Calculated properties

Within optB88-vdW//rev-vdW-DF2, the elementary step *N2H4 → *NH2NH + *H on Ru(0001) in the presence of 1.9 adsorbed MeCp per nm² (slab cell with a surface area of 1.59 nm²) (remark: the same calculation in rev-vdW-DF2 missed its lab check on clean surfaces' barriers; any barrier to entering the layer is left out) is found to have an energy of the activated complex relative to the reactant in the gas phase of -0.40 eV.